According to rev-vdW-DF2//r2SCAN+rVV10, an inhibitor layer of (dimethylamino)dimethyl(3,3,3-trifluoropropyl)silane (bound by SiMe2(C2H4CF3)(NMe2) + H* → SiC5H10F3* + C2H7N) on amorphous HfO2 with 6.7 OH per nm² (1.19 nm² cell) (remark: r2SCAN+rVV10 missed its lab check on layers' densities and losses; one patch of a glass that a learned potential made) has a saturation coverage (until sites run out or further molecules gain over 0.5 eV less than the first) of 1.7 molecules per nm².